DFT results

Calculations on orthorhombic Ni2Cu3La (Cmmm, orthorhombic) with GGA-PBEsol yield a mean interatomic distance between copper and its 6 nearest neighbouring atoms of 2.465 Å.